Simulation summary

unfunctionalized (10$\bar{1}$0) face of ZnO in the wurtzite structure, In atom (in C2H6In; bonded to 2 C, and to 2 O of the surface) of the adsorbed product of the step InMe3 → InMe2* + Me*, adsorbate coverage of 0.75 per nm² / HSE06 ΔSCF on r2SCAN+rVV10 geometries (remark: its lab check passed, but had no case like this; its calibration, in a metal, may not carry over; the product may have lower forms) / In 3d5/2 core ionization energy (relative to the vacuum level of the surface with no adsorbate, calibrated using one experimental peak): 449.96 eV
bare, unpassivated (110) InP, surface In atom (bonded to 3 P, and to O of the adsorbate; 0.2 Å below the adsorbate-free surface's top heavy atom) beside the adsorbed product of the step MeOH → OMe* + H* (MeOH dissociates at a bond to H), adsorbate coverage of 0.68 per nm² / PBEsol ΔSCF on r2SCAN+rVV10 geometries (remark: its lab check passed, but had no case like this; its calibration, in a metal, may not carry over; the product may have lower forms) / In 3d5/2 core ionization energy (relative to the vacuum level of the surface with no adsorbate, calibrated using one experimental peak): 448.83 eV
hydroxylated (111)-oriented slab of bixbyite Y$_{2}$O$_{3}$ with 3.1 bridged OH groups per nm², In atom (in C2H6In; bonded to 2 C, and to 2 O of the surface) of the adsorbed product of the step O-H* + InMe3 → O-InMe2* + CH4, adsorbate coverage of 0.52 per nm² / r2SCAN ΔSCF on r2SCAN+rVV10 geometries (remark: its lab check passed, but had no case like this; its calibration, in a metal, may not carry over; the product may have lower forms) / In 3d5/2 core ionization energy (relative to the vacuum level of the surface with no adsorbate, calibrated using one experimental peak): 448.40 eV
clean (111) facet of bixbyite-structured In$_{2}$O$_{3}$, surface In atom (bonded to 5 O, and to O of the adsorbate; 0.9 Å below the adsorbate-free surface's top heavy atom) beside intact adsorbed acetic acid, adsorbate coverage of 0.56 per nm² / PBEsol ΔSCF on r2SCAN+rVV10 geometries (remark: its calibration, in a metal, may not carry over; at best metastable, as a reacted form is lower) / In 3d5/2 core ionization energy (relative to the vacuum level of the surface with no adsorbate, calibrated using one experimental peak): 449.09 eV
a-Si$_{2}$N$_{2}$O whose surface holds 1.7 NH$_{2}$, 3.4 OH and 3.4 NH per nm², In atom (bonded to 3 C, and to O of the surface) of intact adsorbed InMe3, adsorbate coverage of 0.85 per nm² / r2SCAN ΔSCF on r2SCAN+rVV10 geometries (remark: its lab check passed, but had no case like this; one small patch, and a learned potential made the glass; the surface is metastable, as it has a lower form; its calibration, in a metal, may not carry over) / In 3d5/2 core ionization energy (relative to the vacuum level of the surface with no adsorbate, calibrated using one experimental peak): 448.85 eV
bare In0.5Ga0.5As(110), surface In atom (bonded to 3 As, and to 2 F of the adsorbate; 2.4 Å below the adsorbate-free surface's top heavy atom) beside reacted ClF3 (split into Cl (on As and In), F (on Ga), F (on In) and F (on Ga and In)), coverage 0.69 per nm² / PBEsol ΔSCF on r2SCAN+rVV10 geometries (remark: its lab check passed, but had no case like this; the alloy is an ordered stand-in; its calibration, in a metal, may not carry over; other products may be lower) / In 3d5/2 core ionization energy (relative to the vacuum level of the surface with no adsorbate, calibrated using one experimental peak): 449.06 eV